{"formula": "aqueous [Cu(NH3)(H2O)4]²⁺", "case": "square pyramidal, doublet", "xc": "B3LYP-D4/C-PCM with 12 explicit outer waters", "average Cu–N(NH₃) bond distance [angstrom]": 2.001, "mean Cu–O(aqua) distance [angstrom]": 2.085, "nHB donated to outer-shell waters": 10, "count of accepted hydrogen bonds from outer-sphere water": 1}
{"formula": "aqueous [Cu(NH3)2(H2O)4]²⁺", "case": "octahedral, doublet", "xc": "B3LYP-D4/C-PCM with 12 explicit outer waters", "average Cu–N(NH₃) bond distance [angstrom]": 2.003, "mean Cu–O(aqua) distance [angstrom]": 2.264, "nHB donated to outer-shell waters": 9, "count of accepted hydrogen bonds from outer-sphere water": 3}